First-principles data

r2SCAN gives the (11-20) surface of Er3CuSiS7 in P63 (ending in Er (out of ErS) over Er, S (out of ErS) and 2 S) an outer atoms move out from slab middle (Er) of -0.63 Å. r²SCAN+U+rVV10 predicts that the (0001) surface of CdI2-type nickel dioxide (O termination above Ni) has an outer atoms move out from slab middle (O) of 0.00 Å. r²SCAN+rVV10 predicts that the (100) surface of cubic gallium antimonide (a half-occupied layer of Ga termination above Sb) has an outer atoms move out from slab middle (Ga) of -1.29 Å. r2SCAN predicts that the (100) surface of Al1 Pd1 Sm1 in Pnma, No. 62 (Sm termination above Al) has an outer atoms move out from slab middle (Sm) of -0.15 Å.